First-principles data

With r2SCAN, we obtain for Zn3Pt4MgLa2 in P-4m2 a ratio of absorption cross-section to particle volume for a small sphere suspended in water at wavelengths of 400 to 700 nm of 21 μm²/μm³ and a ratio of absorption cross-section to particle volume for a small sphere suspended in water at wavelengths of 700 to 1350 nm of 5.4 μm²/μm³.
With r2SCAN, we obtain for SnGa3Pt2Sr2 in Cm a ratio of absorption cross-section to particle volume for a small sphere suspended in water at wavelengths of 400 to 700 nm of 22 μm²/μm³ and a ratio of absorption cross-section to particle volume for a small sphere suspended in water at wavelengths of 700 to 1350 nm of 6.3 μm²/μm³.
Calculations on SnGa2ZnSr in Imm2 with r2SCAN yield a ratio of absorption cross-section to particle volume for a small sphere suspended in water at wavelengths of 400 to 700 nm of 11 μm²/μm³ and a ratio of absorption cross-section to particle volume for a small sphere suspended in water at wavelengths of 700 to 1350 nm of 4.2 μm²/μm³.
Calculations on AuVNb6 in Cmmm with r2SCAN yield a ratio of absorption cross-section to particle volume for a small sphere suspended in water at wavelengths of 400 to 700 nm of 13 μm²/μm³ and a ratio of absorption cross-section to particle volume for a small sphere suspended in water at wavelengths of 700 to 1350 nm of 2.9 μm²/μm³.
With r2SCAN, we obtain for AlNb4Ta in C2/m a ratio of absorption cross-section to particle volume for a small sphere suspended in water at wavelengths of 400 to 700 nm of 13 μm²/μm³ and a ratio of absorption cross-section to particle volume for a small sphere suspended in water at wavelengths of 700 to 1350 nm of 3.6 μm²/μm³.
With r2SCAN, we obtain for Sn2InMg in P4/mmm a ratio of absorption cross-section to particle volume for a small sphere suspended in water at wavelengths of 400 to 700 nm of 5.6 μm²/μm³ and a ratio of absorption cross-section to particle volume for a small sphere suspended in water at wavelengths of 700 to 1350 nm of 1.8 μm²/μm³.
Calculations on In12ZrLa3 in P4/mmm with r2SCAN yield a ratio of absorption cross-section to particle volume for a small sphere suspended in water at wavelengths of 400 to 700 nm of 16 μm²/μm³ and a ratio of absorption cross-section to particle volume for a small sphere suspended in water at wavelengths of 700 to 1350 nm of 3.9 μm²/μm³.
With r2SCAN, we obtain for B2 RuZr a ratio of absorption cross-section to particle volume for a small sphere suspended in water at wavelengths of 400 to 700 nm of 10 μm²/μm³ and a ratio of absorption cross-section to particle volume for a small sphere suspended in water at wavelengths of 700 to 1350 nm of 4.6 μm²/μm³.
With r2SCAN, we obtain for InZnSc6 in P4/mmm a ratio of absorption cross-section to particle volume for a small sphere suspended in water at wavelengths of 400 to 700 nm of 25 μm²/μm³ and a ratio of absorption cross-section to particle volume for a small sphere suspended in water at wavelengths of 700 to 1350 nm of 5.1 μm²/μm³.
Calculations on Au5La4Ba in P4/mmm with r2SCAN yield a ratio of absorption cross-section to particle volume for a small sphere suspended in water at wavelengths of 400 to 700 nm of 35 μm²/μm³ and a ratio of absorption cross-section to particle volume for a small sphere suspended in water at wavelengths of 700 to 1350 nm of 7.8 μm²/μm³.
Calculations on Am2ON in R-3m with r2SCAN yield a ratio of absorption cross-section to particle volume for a small sphere suspended in water at wavelengths of 400 to 700 nm of 18 μm²/μm³ and a ratio of absorption cross-section to particle volume for a small sphere suspended in water at wavelengths of 700 to 1350 nm of 11 μm²/μm³.
Calculations on Ti5Co4Ga in P4/mmm with r2SCAN yield a ratio of absorption cross-section to particle volume for a small sphere suspended in water at wavelengths of 400 to 700 nm of 8.6 μm²/μm³ and a ratio of absorption cross-section to particle volume for a small sphere suspended in water at wavelengths of 700 to 1350 nm of 5.3 μm²/μm³.
With r2SCAN, we obtain for VNb4B6 in Cmmm a ratio of absorption cross-section to particle volume for a small sphere suspended in water at wavelengths of 400 to 700 nm of 13 μm²/μm³ and a ratio of absorption cross-section to particle volume for a small sphere suspended in water at wavelengths of 700 to 1350 nm of 5.1 μm²/μm³.
With r2SCAN, we obtain for Rh6ZnP4 in P-6m2 a ratio of absorption cross-section to particle volume for a small sphere suspended in water at wavelengths of 400 to 700 nm of 11 μm²/μm³ and a ratio of absorption cross-section to particle volume for a small sphere suspended in water at wavelengths of 700 to 1350 nm of 5.1 μm²/μm³.
With r2SCAN, we obtain for Er4NiGa12 in Im-3m a ratio of absorption cross-section to particle volume for a small sphere suspended in water at wavelengths of 400 to 700 nm of 10 μm²/μm³ and a ratio of absorption cross-section to particle volume for a small sphere suspended in water at wavelengths of 700 to 1350 nm of 3.4 μm²/μm³.
With r2SCAN, we obtain for Al2AgPd9 in P4/mmm a ratio of absorption cross-section to particle volume for a small sphere suspended in water at wavelengths of 400 to 700 nm of 18 μm²/μm³ and a ratio of absorption cross-section to particle volume for a small sphere suspended in water at wavelengths of 700 to 1350 nm of 4.5 μm²/μm³.
Calculations on IrY6S5 in C2/m with r2SCAN yield a ratio of absorption cross-section to particle volume for a small sphere suspended in water at wavelengths of 400 to 700 nm of 22 μm²/μm³ and a ratio of absorption cross-section to particle volume for a small sphere suspended in water at wavelengths of 700 to 1350 nm of 9.9 μm²/μm³.
Calculations on Au2PtSc in I-4m2 with r2SCAN yield a ratio of absorption cross-section to particle volume for a small sphere suspended in water at wavelengths of 400 to 700 nm of 10 μm²/μm³ and a ratio of absorption cross-section to particle volume for a small sphere suspended in water at wavelengths of 700 to 1350 nm of 4.4 μm²/μm³.
With r2SCAN, we obtain for Al2ZnAu7 in I4/mmm a ratio of absorption cross-section to particle volume for a small sphere suspended in water at wavelengths of 400 to 700 nm of 20 μm²/μm³ and a ratio of absorption cross-section to particle volume for a small sphere suspended in water at wavelengths of 700 to 1350 nm of 1.3 μm²/μm³.
Calculations on Zr2Sb in I4/mmm with r2SCAN yield a ratio of absorption cross-section to particle volume for a small sphere suspended in water at wavelengths of 400 to 700 nm of 18 μm²/μm³ and a ratio of absorption cross-section to particle volume for a small sphere suspended in water at wavelengths of 700 to 1350 nm of 5.2 μm²/μm³.
With r2SCAN, we obtain for In3IrMg3Ge2 in P-62m a ratio of absorption cross-section to particle volume for a small sphere suspended in water at wavelengths of 400 to 700 nm of 11 μm²/μm³ and a ratio of absorption cross-section to particle volume for a small sphere suspended in water at wavelengths of 700 to 1350 nm of 4.6 μm²/μm³.
With r2SCAN, we obtain for Ru3P2 in P-3m1 a ratio of absorption cross-section to particle volume for a small sphere suspended in water at wavelengths of 400 to 700 nm of 11 μm²/μm³ and a ratio of absorption cross-section to particle volume for a small sphere suspended in water at wavelengths of 700 to 1350 nm of 8.5 μm²/μm³.
With r2SCAN, we obtain for Rh3GeB in P4/mbm a ratio of absorption cross-section to particle volume for a small sphere suspended in water at wavelengths of 400 to 700 nm of 13 μm²/μm³ and a ratio of absorption cross-section to particle volume for a small sphere suspended in water at wavelengths of 700 to 1350 nm of 3.4 μm²/μm³.
With r2SCAN, we obtain for PtY2Si3 in Imm2 a ratio of absorption cross-section to particle volume for a small sphere suspended in water at wavelengths of 400 to 700 nm of 15 μm²/μm³ and a ratio of absorption cross-section to particle volume for a small sphere suspended in water at wavelengths of 700 to 1350 nm of 6.1 μm²/μm³.